Calculated properties

We ran DFT (r2SCAN) on an O atom (bonded to 2 In and 1 Ga; 3.93 Å from the defect) at an O vacancy holding one H (charge +1; as H on metal; the missing O was bonded to 1 In and 2 Ga; nearest metals In at 2.0 Å, Ga at 2.7 Å, Ga at 2.9 Å, Zn at 3.2 Å and Zn at 3.3 Å) in low-density a-InGaZnO₄ (ρ = 4.75 g/cm³) (remark: not checked against measurements; a learned potential made the glass; includes a lasting rearrangement of the glass; without the cell's charged background, about 0.2 eV higher per unit of positive charge; with the core hole its sign may differ) and found that its initial-state O 1s binding-energy shift (relative to its element's mean in the defect-free film) is -0.11 eV and its initial-state O 1s binding-energy shift (relative to the same atom without the defect) is 0.14 eV.